1. C10H12Cl2N2Si (space group C2/c): r2SCAN+rVV10 nearest neighbours (H–C) 1.08 Å, nearest neighbours (N–C) 1.34 Å, nearest neighbours (H–Si) 1.49 Å, nearest neighbours (Si–Cl) 2.29 Å